We ran PBEsol on the band of the rock of CH3 bonded to C (mixed with the rock of CH2 bonded to C and N; the 3rd highest in wavenumber of 3 such; 2 modes per cell) at the reacting site after the step N-H* + Hf(NEtMe)4 → N-Hf(NEtMe)3* + HNEtMe on β-Si$_{3}$N$_{4}$(0001) with 6.0 NH$_{2}$/nm² and 6.0 NH/nm² (cell covering 1.5 square nanometres) (remark: such values missed their lab check in r2SCAN+rVV10; the product may have lower forms) and found that its intensity-weighted average harmonic wavenumber is 758 cm^-1.

When monolayer GaS on a polar monolayer of CuInP2S6 (√3×√3 on 1×1 cells, rotated by 30°, the polar layer strained to fit, as the polar layer's dipole switches from away from GaS to toward it) is calculated with HSE06-D3(BJ) on r2SCAN+rVV10 geometries (remark: not checked against measurements; probably too large, from the D3 term), the total-energy change per area, ΔE$_{tot}$/A is -3.56 meV/Å².

When the reaction TiCp2* → Ti(Cp)* + (Cp)* on Al-terminated Al3Ti(110) is calculated with RPBE//rev-vdW-DF2 (remark: a bond is so stretched that an adsorbate may be little more than its pieces; the top lies below the separated reactants or products), the activation barrier relative to the adsorbed reactant is -0.01 eV.

We ran r2SCAN+rVV10 on a C atom (bonded to H and 2 N; C-N 1.32 to 1.34 Å) of intact adsorbed 1,2,4-triazole on Ru(0001) with 1 ML of H in fcc sites (adsorbed at a surface density of 0.99 × 10¹⁴ per cm²) and found that its internuclear distance of the carbon-hydrogen bond is 1.08 Å and its height above the topmost non-hydrogen atom of the adsorbate-free surface is 4.5 Å.

We ran r²SCAN on a defect pair of a C vacancy and Si-site Ga in 4H-SiC (on the hexagonal site of Si and the quasi-cubic site of C, magnetic moment 1 μB at charge 0 and 0 μB at charge -1, metastable configuration at charge 0) (remark: this method missed its lab check) and found that its ε(0/1-) − E$_{v}$ is 2.10 eV and its E$_{c}$ − ε(0/1-) is 0.50 eV.

We ran r²SCAN on an In atom (with a share of the trapped electrons; neighbours O at 2.11, 2.19, 2.22 and 2.24 Å; nearest metal In at 2.86 Å; 2.38 Å from the defect) at interstitial H (charge -1; as a hydroxyl; nearest metals Ga at 2.3 Å, In at 2.4 Å, In at 2.4 Å, Zn at 2.5 Å and Ga at 2.5 Å) in amorphous oxide with a metal composition of In:Ga:Zn = 2:2:1 (remark: such values missed their lab check, which had only other elements; a learned potential made the glass; it may ionize in a larger cell; metals trap two of the electrons, and in HSE06 such forms are almost never as stable as charge +1) and found that its quadrupole coupling constant C_Q of ¹¹⁵In is 245 MHz and its EFG tensor asymmetry is 0.26.

When a free-standing (10-10) film of 12 cation layers cut from α (corundum, R-3c) Al2O3 (indexed on a 4.8 × 4.8 × 13.0 Å cell, bare) is calculated with PBEsol on r2SCAN+rVV10 geometries (remark: not checked against measurements), the surface energy σ (mean of both faces) is 2.29 J/m^2, the energy relative to the bulk α (corundum, R-3c) phase is 367.5 meV per cation and the abs. face-to-face vacuum-level offset is 0.00 eV.

We ran r²SCAN on the asymmetric 35.4° grain boundary (1 -4 1)/(-11 -4 5) (Σ27) in CsCl-type IrAl and found that its interface excess volume per area is 0.54 Å, its nearest-neighbor Al-Al distance (shortest) is 2.65 Å, its closest Al-Ir approach is 2.35 Å and its nearest-neighbor Ir-Ir distance (shortest) is 2.71 Å.

When S on O's site in InGaZnO4 [P2/m] (with its cations ordered, on the O site with 2 Ga + 2 Zn neighbours at a mean 2.03 Å, net spin 1 μB at charge +1 and 0 μB at charge 0, in a metastable form at charge 0) is calculated with HSE06 (remark: one charge is never the lowest (negative U)), the configuration coordinate displacement ΔQ for the +1/0 transition is 2.21 amu^½ Å and the ΔR$_{max}$ between charge states +1 and 0 is 0.16 Å.

When the reaction OH* + BuPO3H2 → O2P(OH)Bu* + H2O (BuPO3H2 = butylphosphonic acid) on SiOCH, modeled as methylated amorphous SiO$_{2}$ with 2.8 Si-CH$_{3}$ and 1.4 OH per nm² (cell footprint 1.45 nm²) is calculated with r2SCAN+rVV10 (remark: one patch of a glass that a learned potential made; the slab may have a lower form), the d_Si-O (new bond, product state) is 1.62 Å.

When (In, Ta):Hf$_{0.5}$Zr$_{0.5}$O$_{2}$, antipolar orthorhombic Pbca, In/(all cations) = 6.25%, Ta/(all cations) = 6.25% (σ = 0, single SQS configuration, Hf$_{14}$Zr$_{14}$In$_{2}$Ta$_{2}$O$_{64}$) is calculated with HSE06 on r2SCAN+rVV10 geometries (remark: not checked against measurements), the total energy relative to the ferroelectric orthorhombic phase (Pca21) is -8.0 meV per formula unit.

When the model's 3 Si atoms bonded to three Si and one O in the Si0.75Ge0.25 in a stack of SiO$_{2}$/strained-Si$_{0.75}$Ge$_{0.25}$(001) (in-plane lattice constant of Si) is calculated with PBEsol on HSE06 geometries (remark: atoms' shifts narrowly missed their lab check; one small model of the interface; the alloy is an ordered stand-in; the frozen core made Si's shifts 12% too large in test molecules), the average initial-state silicon 2p core-level binding energy shift with respect to the mean line position within the Si$_{0.75}$Ge$_{0.25}$ is 0.30 eV, the lowest initial-state contribution to the silicon 2p chemical shift from the mean peak position inside the Si$_{0.75}$Ge$_{0.25}$ is 0.01 eV and the maximum initial-state chemical shift of the Si 2p binding energy from its average inside the Si$_{0.75}$Ge$_{0.25}$ is 0.57 eV.

We ran binary-encounter-Bethe (BEB) theory on Hartree-Fock orbitals with an ωB97M-V threshold on gaseous TiCl(NMe2)2 (name: chlorobis(dimethylamido)titanium) (remark: not checked against measurements; Hartree-Fock's electronic state may differ from DFT's) and found that its total EI cross section (8 eV) is 0.161 Å², its total EI cross section (10 eV) is 0.491 Å², its total EI cross section (12 eV) is 1.15 Å², its total EI cross section (15 eV) is 3.16 Å², its total EI cross section (20 eV) is 7.78 Å² and its total EI cross section (30 eV) is 14.6 Å².

We ran transition-state theory on ωB97M-V//r2SCAN+rVV10 on the reaction [C2H5O]* + HfI4 → I* + [C2H5O]HfI3 at a full inhibitor layer of ethanol (bound by EtOH + OH* → C2H5O* + H2O; 5.9 per nm²) on amorphous HfO2 with 6.7 OH per nm² (1.19 nm² cell, gas at 10 Pa) (remark: not checked against measurements; from a constrained structure, not a true saddle; in the adsorbed product the ligand only bridges to the surface; one patch of a glass that a learned potential made; the products lie above the transition state; with estimated vibrations) and found that its log10(k$_{rev}$/s⁻¹) at 250 °C is 10.6.

When the reaction Mo(NtBu)2(NMe2)2 → Mo(NtBu)(NMe2)2* + NtBu* (Mo(NtBu)2(NMe2)2 = bis(tert-butylimido)bis(dimethylamido)molybdenum) at a full inhibitor layer of butanethiol (bound by BuSH → C4H9S* + ½ H2; 5.9 per nm²) on bare Mo(110) (1.54 nm² cell) is calculated with r2SCAN+rVV10 (remark: not checked against measurements; a surface atom is drawn up, over an unknown barrier; the top may be a constrained point on the way into the layer), the energy of the transition state with respect to the separated reactants is 8.41 eV and the ΔE$_{TS}$, inhibited minus uninhibited surface, each at its best site is 13.24 eV.

We ran r²SCAN on interstitial H at the coincidence interface of Pnma NiSi(010) with Ta-terminated WC-type TaN(0001) (areal solute density 1/1.42 nm⁻², commensurate 5:19 surface cells, θ = 7.4°, ε(TaN) = 3.5%, -3%) (remark: not checked against measurements; an idealized interface, with no sites tried inside the TaN) and found that its segregation energy for the energetically preferred site, interstitial solute in bulk NiSi as reference (negative = stable segregation) is -1.28 eV.

When single Na atom on freestanding pristine monolayer 1T-PtSe$_{2}$ (landing site, 48 atoms in the sheet supercell) is calculated with r2SCAN+rVV10 (remark: the spin state depends on the k-mesh), the HOMO energy referenced to vacuum at the atom-bearing face is -3.90 eV and the LUMO level, with the atom-side vacuum level as zero is -3.59 eV.

When CH$_{2}$C(N)CHO(ads) on Cu(111) is calculated with rev-vdW-DF2 (remark: this method missed its lab check), the formation energy with CH$_{4}$(g), NH$_{3}$(g), H$_{2}$O(g) and H$_{2}$(g) as reference species is 5.07 eV.

When the initial uptake of MoO2Br2 with no inhibitor on bare Mo(110) versus amorphous Si3N4 with 4.3 NH2 and 4.3 NH per nm² (precursor at 10 Pa) is calculated with transition-state theory on rev-vdW-DF2//r2SCAN+rVV10 (no better than guessing on published processes) (remark: this method missed its lab check on sticking probabilities; first steps on ideal surfaces, not a film's selectivity; one patch of a glass that a learned potential made; the slab has a lower form; this approach missed its lab check on selectivity; uptake on Mo(110) may be too high), the log10 of the uptake rate ratio of Mo(110) to Si$_{3}$N$_{4}$ at 250 °C is 0.0, the log10 of the uptake rate ratio of Mo(110) to Si$_{3}$N$_{4}$ at 400 °C is 0.1 and the log10 of the uptake rate ratio of Mo(110) to Si$_{3}$N$_{4}$ at 550 °C is 0.3.

We ran PBEsol on r2SCAN+rVV10 geometries on the short-circuited TiN(111)/Pca2_1-Hf$_{0.5}$Zr$_{0.5}$O$_{2}$(001)/TiN(111) heterostructure with each electrode terminated by its Ti plane (8 cation planes thick, ordered alloy, rock-salt TiN strained to fit the film, abrupt single-domain model, polarization counted from cubic fluorite, with 1 O removed for each outermost cation at its top interface) (remark: not checked against measurements; an energy is sensitive to spin) and found that its energy difference between the two polarisation directions (upward minus downward) is 0.03 J/m^2.

We ran ωB97X-D3(BJ) on the gas-phase insertion BCl3 + SiCl2 → BCl2SiCl3 and found that its B···Cl distance for the cleaved bond in the product is 3.29 Å, its Mayer bond order (MBO) of the cleaved B–Cl bond in the product is 0.03, its new B–Si bond length in the product is 2.01 Å, its Mayer bond order of the new B-Si bond in the product is 0.90, its new Si–Cl bond length in the product is 2.03 Å and its Mayer bond order of the new Si-Cl bond in the product is 1.21.

When the B–V pair (neutral atoms, isolated) (lowest electronic state found, unrestricted calculation) is calculated with scalar-relativistic Hartree-Fock (remark: unlike r2SCAN's), the difference between the numbers of majority- and minority-spin electrons at 0.35 Å is 2, the difference between the numbers of majority- and minority-spin electrons at 0.4 Å is 2, the difference between the numbers of majority- and minority-spin electrons at 0.45 Å is 2, the difference between the numbers of majority- and minority-spin electrons at 0.5 Å is 2, the difference between the numbers of majority- and minority-spin electrons at 0.6 Å is 2 and the difference between the numbers of majority- and minority-spin electrons at 0.7 Å is 2.

When the aqueous cleavage of the Ga-Sb bond of GaCl2(H2O)-SbH2 (a cluster model of GaSb) by HBr (3 further explicit waters, etchant at 1 mol/L, its parts already together, a path on which the metal first binds the new group) is calculated with PBE0-D3(BJ)/SMD//B3LYP-D4 (remark: this method missed its lab check; the metal has fewer neighbors than in many solids, so may react far more easily than its film; the metal may hold too few waters; ωB97M-V's barriers on metals are below measured ones), the Δ‡G at 25 °C (greatest increase from the reactants or any preceding local minimum) is 71.7 kJ/mol and the log₁₀(k$_{TST}$/s⁻¹) per bond (25 °C, [preassociated etchant] = 1 M) is 0.2.

We ran LC-ωPBE-D3(BJ)/SMD//B3LYP-D4 on the aqueous reaction Si(CH$_{3}$)$_{2}$F-OSiH$_{3}$ + H2O (Si–O cleavage, low-k organosilicate cluster model) (associative reaction in pure water with 3 more waters included explicitly) (remark: this method missed its lab check; in ωB97M-V/SMD it lies below a neighboring minimum, so is no barrier from that side) and found that its Gibbs free energy of TS2 (Si–O bond cleavage with H transfer) relative to the separated reactants at 25 °C is 88.2 kJ/mol.

When N-site Ge in AlN (charge 0, spin 1/2, about C1 symmetry, nucleus: Al with 3 N at 1.88 to 1.89 Å and 1 Ge at 2.26 Å, 2.26 Å from the atom with the most spin) is calculated with DD-PBE0 on HSE06 geometries (remark: the isotropic part lacks core polarization), the a$_{iso}$(²⁷Al) is -14.1 MHz and the ²⁷Al anisotropic hyperfine constant b (A∥ = a + 2b) is 0.59 MHz.

We ran PBEsol on As substituting for Si at the coincidence interface of tetragonal MoSi2(110) with Ti-terminated TiN(111) (one solute atom per 0.71 nm², matched at 4:9 surface cells, rotated by 0.1°, TiN strained by 0.9% and 0.6%) (remark: not checked against measurements; an idealized interface, with no sites tried inside the TiN) and found that its minimum segregation energy over all sites, relative to a substitutional site in bulk MoSi$_{2}$ (negative if bound) is -0.45 eV.

When an ordered monolayer of the thiol C11H24S (R-SH → RS* + ½ H2, R = undecyl) on adsorbate-free Ag(111) surface (coverage 5.56 molecules nm⁻², 2 per surface cell) is calculated with r2SCAN+rVV10 on rev-vdW-DF2 geometries (remark: this kind of calculation missed its lab check; without the metal adatoms that real thiolates bind; such changes were mostly too negative), the work function shift ΔΦ on coating is -0.85 eV.

When the reaction Mo(NtBu)2(NMe2)2 → Mo(NtBu)2(NMe2)* + NMe2* (Mo(NtBu)2(NMe2)2 = bis(tert-butylimido)bis(dimethylamido)molybdenum) at a full inhibitor layer of bis(dimethylamino)dimethylsilane (bound by SiMe2(NMe2)2 → SiC4H12N* + C2H6N*; 1.3 per nm²) on W(110) (clean surface) (cell footprint 1.48 nm²) is calculated with r2SCAN+rVV10 (remark: the inhibitors move aside, over an unknown barrier), the QTAIM charge of the reacting W atom at the transition state is 0.20 e, the QTAIM charge of the reacting Mo atom at the transition state is 1.94 e and the QTAIM charge of the reacting N atom at the transition state is -1.14 e.

When the reaction Rh(acac)3(g) + 9 NH3(g) → Rh(s) + 9 HCN(g) + 6 CO(g) + 39/2 H2(g) (acac: acetylacetonate) is calculated with ωB97M(2) with measured sublimation enthalpies (remark: the same calculation in ωB97M-V missed its lab check), the ΔH$_{rxn}$(298 K) is 21.66 eV.

We ran ωB97X-D3(BJ) on gaseous CoCl2Br⁺ (quartet, rearranged, cation of: bromodichlorocobalt) and found that its shortest cobalt–chlorine distance is 2.058 Å and its d(Co–Br) is 2.614 Å.

When intact adsorbed Mo(CO)6 on (111)-oriented CoSi$_{2}$ with a bare surface ending in the atomic planes Si, Co, Si (adsorbed at a surface density of 0.91 × 10¹⁴ per cm²) is calculated with r2SCAN on r2SCAN+rVV10 geometries (remark: at best metastable, as a reacted form is lower), the Φ_(surface+adsorbate) is 4.79 eV.

We ran ωB97X-D3(BJ) on the product complex of the gas-phase ligand exchange IrF6 + AlH3 → IrHF5 + AlH2F (quartet) (remark: a structure keeps a stray imaginary mode) and found that its entropy relative to the separated reactants at 298 K and 1 bar is -107.4 J/(mol K), its F···Al separation in the shorter of the additional bonds joining the reactants is 1.76 Å, its Mayer bond order of the shorter additional F-Al bond between the two reactants is 0.76, its d(F–Al) of the longer extra bond linking the two reactants is 1.88 Å, its Mayer bond order of the longer additional F-Al bond between the two reactants is 0.54 and its overall charge on the first reactant's atoms by Hirshfeld (stockholder) partitioning is -0.46 e.